Crystal; Symmetry; Case; Method; Si–H–Si bond angle [deg]
3C-SiC; F-43m; vacancy of C next to interstitial H, 3C polytype, charge +1, Cs but nearly C2v symmetry, atom: the defect's H, with 2 Si as neighbours; r2SCAN meta-GGA; 162